First-principles data

1. FrCs3CuBr3 (space group Amm2): vdW-DF2 volume per atom 52.0 Å3/atom
2. HfSiC₂ (space group P3m1), under uniaxial strain of -1% in the [0001] direction: r2SCAN meta-GGA theoretical minimum vertical band gap 1.782 eV
3. In2AlP2As (space group I-4m2): r2SCAN meta-GGA orientationally averaged effective hole mass (harmonic average) 0.208 m0
4. CaMg₂Au₂ (space group I4/mmm): AM05 volume per atom 22.0 Å3/atom
5. LiScNiGe (space group F4̄3m): mBEEF orientationally averaged effective hole mass (harmonic average) 0.340 m0
6. CaLa₂HfO₆ (space group R3): revPBE0+SOC theoretical bandgap energy 6.93 eV
7. MgZnZr₆O₂ (space group Fm3̄m): DFT (PBEsol) isotropic aggregate V_S 1.886 km s⁻¹, Debye temperature from elastic constants 246.5 K
8. BaPd₅ (space group P6/mmm): DFT-LDA volume per atom 18.3 Å3/atom
9. CsLaTe₂ (space group R3m): M05 theoretical bandgap energy 3.29 eV
10. Ca2SnGeP4 (space group I-4): r2SCAN meta-GGA wavenumber of the lowest-lying optical phonon at the Brillouin zone centre (negative if imaginary) 64.11 cm⁻¹
11. TiPdNiAl (space group F4̄3m): M06-SX volume per atom 13.8 Å3/atom
12. Fr₂CsK₃I₆ (space group C2/m): r2SCAN+D4+SOC orientationally averaged effective hole mass (harmonic average) 1.135 m0
13. Ge7Si (space group Cm): SevenNet-0 (machine-learned potential) volume per atom 23.2 Å3/atom
14. NaLaSnO₄ (space group P4/nmm): r2SCAN meta-GGA theoretical bandgap energy 2.91 eV
15. ordered Hg₀.₂₅Zn₀.₇₅Te (space group Amm2): DFT (PBEsol) volume per atom 29.5 Å3/atom
16. TiPt2Se5Te (space group Cm), at 3 GPa: r2SCAN+D3(BJ) volume per atom 21.6 Å3/atom
17. Cs2Rb2OBr2 (space group I4/mmm): SevenNet-0 (machine-learned potential) enthalpy of formation -1.52 eV atom⁻¹
18. InAl3N4 (space group Pm), +2% biaxial strain in the (010) plane, other dimensions held: HSE06 hybrid DFT theoretical bandgap energy 3.04 eV
19. LiNO₃ (space group R3̄c): DFT (PBEsol) theoretical bandgap energy 3.03 eV
20. Sc₄In₂GaN₇ (space group R3m): HISS theoretical minimum vertical band gap 3.349 eV
21. CrMn₂Ru (space group Fm3̄m): r2SCAN meta-GGA wavenumber of the lowest-lying optical phonon at the Brillouin zone centre (negative if imaginary) 138.2 cm⁻¹
22. stannite Cu₂ZnGeS₄, under uniaxial strain of +2.4% in the [001] direction: HISS volume per atom 18.8 Å3/atom
23. Nb₂AuC (space group R3̄m): GAM volume per atom 15.1 Å3/atom
24. ScZnAlO4 (space group R3m), +1.2% uniaxial strain along [0001]: DFT (PBEsol) elastic strain energy 0.977 meV atom⁻¹, uniaxial stress σ (positive in tension) 2.682 GPa
25. Pb₃SnS₄ (space group Amm2): MACE-MPA-0 (machine-learned potential) enthalpy of formation -0.49 eV atom⁻¹
26. Ba₂CrSbO₆ (space group Fm3̄m), -0.75% isotropic strain within the (111) plane: r2SCAN meta-GGA maximum spin magnetic moment on a single atom 2.569 Bohr magnetons, elastic strain energy 1.665 meV atom⁻¹, average in-plane stress (σ_xx + σ_yy)/2 (tensile > 0) -2.757 GPa
27. Li₅CuO₄ (space group C2/m), -0.5% isotropic strain within the (100) plane: r2SCAN meta-GGA wavenumber of the lowest-lying optical phonon at the Brillouin zone centre (negative if imaginary) 253.2 cm⁻¹
28. Hf₂TiSiC₄ (space group P3m1): r2SCAN meta-GGA volume per atom 13.8 Å3/atom
29. Ba2CaO3 (space group C2/c), +2.4% shear strain between [001] and [010]: DD-r2SCANH theoretical minimum vertical band gap 5.707 eV
30. Mg₄SnSb (space group P4/mmm): HSE06 hybrid DFT enthalpy of formation -0.24 eV atom⁻¹
31. CdBe₄S₂Se₃ (space group Imm2), under uniaxial strain of -3% in the [010] direction: r2SCAN meta-GGA unit-cell edge length a 3.659 Å, lattice parameter b 3.547 Å, unit-cell parameter c 27.20 Å, density 4.229 g cm⁻³, average nearest-neighbor distance ⟨d_NN⟩ 2.214 Å, shortest Cd–neighbor distance in the first coordination shell 2.597 Å
32. Cu3Au-type Pt₃Cd: AM05 (remark: without LO-TO splitting) highest optical phonon frequency at Γ 196 cm⁻¹